According to LAK on r2SCAN geometries, an O atom (neighbours Ga at 1.92 Å (which has 4 O), Zn at 1.98 Å (4 O), In at 2.13 Å (5 O), Ga at 2.17 Å (5 O); 2.05 Å from the defect) at an O vacancy with one H 3.4 Å away (charge 0; as H on metal; the missing O was bonded to 2 In and 2 Ga; the metals nearest to the vacant site are In at 2.2 Å, In at 2.3 Å, Zn at 2.4 Å, In at 2.7 Å and Ga at 3.2 Å) in amorphous In-Ga-Zn oxide (In:Ga:Zn = 2:3:1) (remark: not checked against measurements; a learned potential made the glass; this form is never the stable one in HSE06) has an isotropic ¹⁷O hyperfine constant a_iso of -51.9 MHz, a ¹⁷O hyperfine principal value (smallest in magnitude) of -45.1 MHz, an intermediate-magnitude principal component of the oxygen-17 hyperfine interaction of -45.4 MHz and a ¹⁷O HFC tensor principal value of greatest magnitude of -65.2 MHz. According to LAK on r2SCAN geometries, an O atom (neighbours In at 2.09 Å (which has 5 O), In at 2.13 Å (4 O), In at 2.14 Å (5 O), In at 2.43 Å (7 O); 2.78 Å from the defect) at an O vacancy (charge +1; the missing O was bonded to 2 In and 1 Ga; nearest metals In at 1.8 Å, In at 2.2 Å, Ga at 2.8 Å, In at 3.2 Å and In at 3.5 Å) in amorphous mixed oxide of indium, gallium and zinc in the atomic proportions 10:1:1 (remark: not checked against measurements; a learned potential made the glass; it may ionize in a larger cell; this form is never the stable one in HSE06) has an isotropic ¹⁷O hyperfine constant a_iso of -66.8 MHz, a ¹⁷O hyperfine principal value (smallest in magnitude) of -54.5 MHz, an intermediate-magnitude principal component of the oxygen-17 hyperfine interaction of -55.0 MHz and a ¹⁷O HFC tensor principal value of greatest magnitude of -91.0 MHz. According to r²SCAN, an O atom (neighbours Ga at 1.95 Å (which has 4 O), Zn at 2.02 Å (5 O), Zn at 2.11 Å (4 O), Zn at 2.24 Å (4 O); 1.94 Å from the defect) at an O vacancy holding one H (charge 0; as H on metal; the missing O was bonded to 1 Ga and 3 Zn; nearest metals Zn at 1.5 Å, Ga at 2.0 Å, Zn at 2.5 Å, Ga at 3.1 Å and Zn at 3.1 Å) in amorphous In-Ga-Zn oxide (In:Ga:Zn = 1:3:6) (remark: not checked against measurements; a learned potential made the glass; this form is never the stable one in HSE06) has an isotropic ¹⁷O hyperfine constant a_iso of -71.0 MHz, a ¹⁷O hyperfine principal value (smallest in magnitude) of -47.0 MHz, an intermediate-magnitude principal component of the oxygen-17 hyperfine interaction of -48.0 MHz and a ¹⁷O HFC tensor principal value of greatest magnitude of -119 MHz. According to HSE06 on r2SCAN geometries, an O atom (neighbours Ga at 1.93 Å (which has 4 O), Zn at 1.99 Å (4 O), Ga at 2.06 Å (3 O), Ga at 2.19 Å (5 O); 3.43 Å from the defect) at an O vacancy holding one H (charge 0; as H on metal; the missing O was bonded to 2 Ga and 1 Zn; nearest metals Ga at 1.8 Å, Ga at 1.8 Å, Ga at 3.5 Å, Zn at 3.6 Å and Zn at 3.6 Å) in amorphous Ga-Zn mixed oxide with a molar Ga-to-Zn ratio of 1:1 (remark: not checked against measurements; a learned potential made the glass; this form is never the stable one in HSE06) has an isotropic ¹⁷O hyperfine constant a_iso of -113 MHz, a ¹⁷O hyperfine principal value (smallest in magnitude) of -98.0 MHz, an intermediate-magnitude principal component of the oxygen-17 hyperfine interaction of -99.0 MHz and a ¹⁷O HFC tensor principal value of greatest magnitude of -143 MHz.